Simulation summary

PBEsol run on CuZr2Sb3 (P-4m2), neutral Va_Sb (8-fold site), 24-atom supercell, elemental reference states finished: formation energy E_f = 3.50 eV
vdW-DF-C09 run on ordered SnS0.5Se0.5 (R-3m), neutral Va_S, 32-atom supercell, elemental reference states (remark: doubtful: it includes the strain energy of another functional's geometry) finished: formation energy E_f = 2.58 eV
PET-MAD-S 1.6 (machine-learned potential) run on BaCuGaP2 (I-4m2), neutral Va_Cu, 25-atom supercell, elemental reference states finished: formation energy E_f = 0.30 eV
MACE-MPA-0 (machine-learned potential) run on ordered Mg0.6Zn0.4O (R-3m), neutral Va_O (next to 6 Mg), 40-atom supercell, elemental reference states finished: formation energy E_f = 7.14 eV
LDA run on Ga3Al2AsSb4 (Imm2), neutral Va_Sb (site 1 of 4), 50-atom supercell, elemental reference states finished: formation energy E_f = 3.08 eV
PET-OMat-S (machine-learned potential) run on HfZrSi2O8 (I-4m2), neutral H_i, 36-atom supercell, elemental reference states finished: formation energy E_f = 0.91 eV
LDA run on Ba2IrO4 (I4/mmm), neutral Ba_i, 35-atom supercell, elemental reference states finished: formation energy E_f = 1.90 eV
PBEsol run on Ga3V3N8 (Pm), neutral Va_V (site 1 of 3), 28-atom supercell, elemental reference states finished: formation energy E_f = 8.09 eV
LDA run on In3AlP2As2 (R3m), neutral In_As (next to 1 Al and 3 In), 32-atom supercell, elemental reference states (remark: doubtful: it includes the strain energy of another functional's geometry) finished: formation energy E_f = 1.88 eV
r2SCAN run on Mg2HfSiO6 (R3), neutral Mg_Si, 40-atom supercell, elemental reference states (remark: doubtful: it includes the strain energy of another functional's geometry) finished: formation energy E_f = 5.71 eV
LDA run on MgO (P42/mnm), neutral H_i, Mg-rich case, periodic cell with 32 atoms finished: formation energy E_f = 2.10 eV
PBE run on Hf4AlN3 (P63/mmc), neutral Al vacancy, 48-atom cell, from the pure elements finished: formation energy E_f = 3.30 eV
r2SCAN run on HfSnGe2O8 (Cmm2), neutral H_i, 24-atom supercell, elemental reference states finished: formation energy E_f = 1.67 eV
PW91 run on Pb4SnS4Te (Cm), neutral Pb vacancy (site 1 of 4), 30-atom cell, from the pure elements (remark: doubtful: it includes the strain energy of another functional's geometry) finished: formation energy E_f = 1.57 eV
PBEsol run on InBAl2Sb4 (Pmm2), neutral Va_B, 32-atom supercell, elemental reference states finished: formation energy E_f = -0.26 eV
PBE run on HfZr4C2N3 (Cm), neutral Zr vacancy (site 2 of 4), 30-atom cell, from the pure elements (remark: doubtful) finished: formation energy E_f = 3.51 eV
vdW-DF-C09 run on CuPt-ordered InGaAs2 (R3m), neutral In-on-Ga antisite, 28-atom cell, from the pure elements (remark: doubtful: it includes the strain energy of another functional's geometry) finished: formation energy E_f = 0.23 eV
PBEsol run on ordered Ga0.5Al0.5N (Pm), neutral Va_N (site 3 of 8), 32-atom supercell, elemental reference states finished: formation energy E_f = 3.93 eV
r2SCAN+rVV10 run on ordered Sn0.25Si0.25Ge0.5 (P-4m2), neutral Va_Si, 32-atom supercell, elemental reference states (remark: doubtful) finished: formation energy E_f = 2.65 eV
PET-OMat-S (machine-learned potential) run on YSc2InN4 (R3m), neutral Y vacancy, 32-atom cell, from the pure elements finished: formation energy E_f = 7.82 eV
PBEsol run on SnGe2Si3N8 (C2), neutral Va_N (site 1 of 4), 28-atom supercell, elemental reference states finished: formation energy E_f = 4.05 eV
LAK run on ZrSiC2 (R3m), neutral Zr_Si, 28-atom supercell, elemental reference states (remark: doubtful: it includes the strain energy of another functional's geometry) finished: formation energy E_f = -0.37 eV
RPBE run on Y2InN3 (I4/mmm), neutral N vacancy (next to 4 In and 2 Y), 30-atom cell, from the pure elements (remark: doubtful: it includes the strain energy of another functional's geometry) finished: formation energy E_f = 1.08 eV
PBEsol run on ordered Sc0.8In0.2N (R-3m), neutral F_i, 30-atom supercell, elemental reference states finished: formation energy E_f = 0.91 eV
PBE run on α-Zr (P63/mmc), neutral Va_Zr, 36-atom supercell, elemental reference states (remark: doubtful: it includes the strain energy of another functional's geometry) finished: formation energy E_f = 1.66 eV [experiment: Zr (β (bcc), Im-3m): vacancy formation energy = 1.75 eV]
MACE-MPA-0 (machine-learned potential) run on Nb2SC MAX phase, neutral Va_Nb, 32-atom supercell, elemental reference states finished: formation energy E_f = 2.48 eV
PBE run on ordered Si0.5Ge0.25Sn0.25 (R3m), neutral Sn_i, 52-atom supercell, elemental reference states finished: formation energy E_f = 2.52 eV
PBE+D3(BJ) run on CuSb2AlTe5 (P3m1), neutral Sb vacancy (site 1 of 2), 36-atom cell, from the pure elements finished: formation energy E_f = 0.68 eV
MACE-MPA-0 (machine-learned potential) run on ordered Sc0.5In0.5N (Pmm2), neutral In_Sc (site 3 of 3), 24-atom supercell, elemental reference states finished: formation energy E_f = 4.48 eV
PET-MAD-S 1.6 (machine-learned potential) run on GaAl5N3As3 (P3m1), neutral Al-on-As antisite (next to 1 Al and 3 Ga), 48-atom cell, from the pure elements finished: formation energy E_f = 2.20 eV
MACE-MPA-0 (machine-learned potential) run on Ba2ZrSnO6 (Fm-3m), neutral Ba vacancy, 40-atom cell, from the pure elements finished: formation energy E_f = 7.47 eV
PET-OMat-S (machine-learned potential) run on 3C-GaP, neutral Ga_P, P-rich case, periodic cell with 32 atoms finished: formation energy E_f = 3.35 eV